DFT results

1. AlN (P63mc) with C on 2.78% of the Al sites (1.3×10²¹ cm⁻³), periodic array of neutral dopants, at the undoped r2SCAN lattice, site symmetry m, no spin-orbit coupling: DFT-r2SCAN (remark: not checked against measurements) energy shift of the lowest minority-spin split CBM level relative to the undoped host -0.207 eV, spectral weight of the lowest level of the split conduction band edge (minority spin) 56 %, energy of the second-lowest minority-spin CBM-derived level relative to the undoped CBM 0.012 eV, minority-spin spectral weight of the second-lowest level of the split conduction band edge 31 %, shift on doping of the third-lowest level of the split conduction band edge (minority spin) 0.841 eV, w3 of the split conduction band minimum (minority spin) 8 %
2. cubic SiC (3C, F-43m) doped with 7.6×10²⁰ cm⁻³ Be (1.56% of the Si sites), non-SOC calculation, ordered array of charge-neutral dopants, undoped r2SCAN cell parameters, dopant point group 3m: LAK on r²SCAN geometries (remark: not checked against measurements; another form is close in energy, and other methods may prefer it) energy shift of the lowest minority-spin split CBM level relative to the undoped host 0.043 eV, spectral weight of the lowest level of the split conduction band edge (minority spin) 33 %, energy of the second-lowest minority-spin CBM-derived level relative to the undoped CBM 0.084 eV, minority-spin spectral weight of the second-lowest level of the split conduction band edge 66 %
3. 4H-SiC (P63mc) with V on 2.78% of the C sites (1.3×10²¹ cm⁻³), periodic array of neutral dopants, site beside 4 Si (hexagonal), at the undoped r2SCAN lattice, site symmetry m, no spin-orbit coupling: HSE06 on r²SCAN geometries (remark: not checked against measurements; another form is close in energy, and other methods may prefer it) shift of the lowest majority-spin component of the split CBM relative to the undoped CBM -0.134 eV, spectral weight carried by the lowest component of the split majority-spin conduction band edge 66 %, ΔE on doping (2nd-lowest sublevel of the split CB edge, majority spin) 0.247 eV, spectral weight of the second-lowest CBM-derived level (majority spin) 20 %
4. AlAs (F-43m) with S on 3.12% of the As sites (6.8×10²⁰ cm⁻³), periodic array of neutral dopants, at the undoped r2SCAN lattice, no spin-orbit coupling: LAK on r²SCAN geometries (remark: not checked against measurements) energy shift on doping of the lowest component of the split conduction band minimum -0.102 eV, spectral weight (split conduction band edge, lowest level) 30 %, E(2nd-lowest split CBM level, doped) − E_CBM(undoped) -0.018 eV, spectral weight of the second-lowest CBM-derived level 66 %